Calculated properties

According to r²SCAN+rVV10, tetragonal PaTh2SbO5 (No. 129) has a mass per unit volume of 10.27 g/cc, a formation energy ΔE_cp relative to the most competing phases of 8 meV atom⁻¹, a cohesive energy of 7.64 eV atom⁻¹ and a density of states at the Fermi energy of 0.12 per eV per atom. At the r²SCAN level, tetragonal Sc3Si2 (No. 127) shows a mass per unit volume of 3.27 g/cc, a formation energy ΔE_cp relative to the most competing phases of 54 meV atom⁻¹, a cohesive energy of 5.05 eV atom⁻¹ and a density of states at the Fermi energy of 0.75 per eV per atom. According to r²SCAN, cubic Rh2Ra (No. 227) has a mass per unit volume of 11.18 g/cc, a formation energy ΔE_cp relative to the most competing phases of 133 meV atom⁻¹, a cohesive energy of 4.04 eV atom⁻¹ and a density of states at the Fermi energy of 0.98 per eV per atom. At the r²SCAN level, monoclinic CuLaTe2 (No. 14) shows a mass per unit volume of 6.70 g/cc, a formation energy ΔE_cp relative to the most competing phases of 30 meV atom⁻¹ and a cohesive energy of 4.28 eV atom⁻¹. At the r²SCAN level, rhombohedral TiMgF6 (No. 148) shows a mass per unit volume of 2.92 g/cc, a formation energy ΔE_cp relative to the most competing phases of -63 meV atom⁻¹ and a cohesive energy of 5.22 eV atom⁻¹. According to r²SCAN, tetragonal Fe2SrP2 (No. 139) has a mass per unit volume of 4.90 g/cc, a formation energy ΔE_cp relative to the most competing phases of -93 meV atom⁻¹, a cohesive energy of 4.37 eV atom⁻¹ and a density of states at the Fermi energy of 0.14 per eV per atom. According to r²SCAN+rVV10, tetragonal InTlSe2 has a mass per unit volume of 7.11 g/cc, a formation energy ΔE_cp relative to the most competing phases of -41 meV atom⁻¹ and a cohesive energy of 3.27 eV atom⁻¹. As measured, it has a density of 7.18 g/cm³ (tetragonal, single crystal, 293 K). According to r²SCAN, Ba2BiScO6 (Fm-3m) has a mass per unit volume of 7.04 g/cc, a formation energy ΔE_cp relative to the most competing phases of -97 meV atom⁻¹ and a cohesive energy of 5.40 eV atom⁻¹. At the r²SCAN+U level, Ba2CoWO6 (Fm-3m) shows a mass per unit volume of 7.59 g/cc and a formation energy ΔE_cp relative to the most competing phases of -44 meV atom⁻¹. According to r²SCAN, cubic Si53Se (No. 216) has a mass per unit volume of 2.38 g/cc, a formation energy ΔE_cp relative to the most competing phases of 41 meV atom⁻¹, a cohesive energy of 4.60 eV atom⁻¹ and a density of states at the Fermi energy of 0.11 per eV per atom. At the r²SCAN level, Cd2P2O7 (C2/m) shows a mass per unit volume of 4.82 g/cc, a formation energy ΔE_cp relative to the most competing phases of -26 meV atom⁻¹ and a cohesive energy of 4.74 eV atom⁻¹. In experiments on Cd2P2O7 (P-1), the density is 4.97 g/cm³. At the r²SCAN level, cubic K2SnBr6 (Fm-3m) shows a mass per unit volume of 3.73 g/cc, a formation energy ΔE_cp relative to the most competing phases of 17 meV atom⁻¹ and a cohesive energy of 2.78 eV atom⁻¹. As measured, K2SnBr6 (phase not stated) has a density of 3.783 g/cm³.